Relaxed structures from a DFT study of the reaction O-H* + AlCl3 → O-AlCl2* + HCl (first ligand exchange) on hydroxylated monoclinic ZrO2(-111), with 2.3 terminal OH, 2.3 bridging OH and 2.3 H2O per nm²

They can include metastable forms, forms that only their symmetry keeps from distorting, and reference structures, such as a clean host or a free molecule. Many lattices were held, and may come from another functional. Learned potentials proposed many of the starting structures, and made any amorphous part.

A slab (1 Al, 2 Cl, 23 H, 84 O and 36 Zr atoms), relaxed in r2SCAN+rVV10 with the first 54 atoms held:
146
Lattice="11.9703 0 0 -4.9808 11.1149 0 0 0 27.5" pbc="T T F"
H 5.86 0.413 6.001
H 0.212 4.119 6
H 6.529 7.819 6
H 2.756 1.686 6.136
H 9.077 5.382 6.142
H 3.428 9.094 6.138
O 3.111 2.58 6.241
H 2.304 3.185 6.204
O -2.541 6.278 6.242
H 8.622 6.88 6.203
O 3.781 9.988 6.242
H 2.974 10.592 6.203
O 6.649 0.411 6.551
O 0.999 4.117 6.552
O 7.317 7.815 6.551
H 7.423 2.475 6.791
H 1.771 6.178 6.792
H -3.879 9.885 6.791
O 7.936 3.178 7.227
O 2.284 6.882 7.227
O -3.366 10.587 7.227
O 10.723 0.509 7.805
O 5.073 4.215 7.805
O -0.578 7.92 7.805
O 4.259 0.51 7.94
O -1.391 4.214 7.941
O 4.928 7.92 7.941
Zr 9.599 2.321 8.351
Zr 3.822 2.596 8.441
Zr 3.948 6.026 8.35
Zr -1.828 6.301 8.441
Zr -1.702 9.731 8.35
Zr 4.492 10.006 8.441
O 8.315 0.715 8.514
O 2.665 4.42 8.515
O -2.986 8.125 8.513
Zr 6.312 0.16 8.612
O 1.773 2 8.566
Zr 0.662 3.864 8.612
O 8.094 5.704 8.568
Zr 6.982 7.569 8.612
O 2.442 9.41 8.565
Zr 0.514 0.441 8.912
Zr 6.834 4.146 8.912
Zr 1.183 7.85 8.912
O 5.869 2.146 9.228
O 0.219 5.851 9.228
O 6.539 9.556 9.228
O -0.573 2.288 9.497
O 5.747 5.994 9.497
O 0.096 9.698 9.497
O 8.567 3.174 9.825
O 2.917 6.88 9.825
O -2.733 10.584 9.825
O 3.786 2.93 10.484
O -1.87 6.623 10.488
O 4.456 10.326 10.502
O 6.688 0.205 10.877
O 1.029 3.903 10.875
O 7.348 7.634 10.881
O 0.89 7.751 11.049
O 0.224 0.33 11.054
O 6.536 4.049 11.054
Zr 5.524 2.046 11.392
Zr -0.13 5.749 11.392
Zr 6.185 9.459 11.407
O 4.234 0.456 11.565
O -1.403 4.165 11.62
O 4.907 7.863 11.597
Zr 0.412 9.768 11.645
Zr -0.259 2.35 11.664
Zr 6.063 6.073 11.693
Zr 8.585 3.575 11.835
Zr -2.708 10.981 11.843
O 9.745 1.734 11.868
O 4.113 5.435 11.924
Zr 2.943 7.266 11.85
O -1.561 9.158 11.881
Zr 8.476 0.152 12.09
Zr 2.82 3.842 12.072
Zr -2.832 7.566 12.07
O 1.781 1.867 12.44
O 8.107 5.593 12.414
O 2.457 9.276 12.433
O 7.319 2.01 12.597
O 1.661 5.706 12.596
O -3.997 9.41 12.662
O 4.506 2.874 12.984
O -1.094 6.689 12.977
O 5.246 10.338 13.032
O 0.476 10.275 13.649
O -0.239 2.732 13.692
O 6.153 6.636 13.722
O 8.961 3.662 13.971
O 3.267 7.326 14.005
O -2.361 11.054 13.994
O 8.111 0.108 14.237
O 2.473 3.765 14.233
O -3.161 7.478 14.243
Zr 1.509 1.772 14.588
O 6.498 3.931 14.564
Zr 7.856 5.469 14.562
Zr 2.185 9.204 14.556
Zr 7.681 2.115 14.826
Zr 2.028 5.754 14.835
Zr -3.551 9.452 14.848
O 0.26 0.176 14.878
O 0.912 7.625 14.886
Zr 4.533 3.338 15.013
O 0.039 5.189 14.95
Zr -1.105 7.029 15.013
Zr 5.18 10.82 15.074
O 5.75 1.519 15.175
Zr -1.26 3.617 15.177
Zr -0.565 11.047 15.16
Zr 5.025 7.277 15.267
O 9.73 1.699 15.505
O 4.067 5.401 15.503
O -1.553 9.131 15.472
O 3.954 9.151 15.543
O 6.43 8.928 15.592
O 3.276 1.711 15.675
O -2.351 5.43 15.693
O 6.78 6.226 16.18
O 1.014 10.051 16.249
O 0.416 2.748 16.265
H 0.952 3.409 16.735
O 7.7 2.961 16.76
H 0.714 9.302 16.783
O 1.715 5.628 16.924
O -3.674 9.372 17.01
H 6.257 3.297 17.147
H 6.993 6.176 17.114
O 5.261 3.544 17.153
H 0.48 6.439 17.231
O -0.392 6.999 17.218
O 5.605 10.742 17.229
H 5.222 4.494 17.33
H 8.258 2.525 17.412
H 2.483 5.747 17.493
Al 6.556 9.258 17.498
H -2.977 9.448 17.667
H 10.729 0.411 17.763
H -0.99 6.606 17.863
Cl 4.957 7.609 17.921
Cl 7.076 9.374 19.629
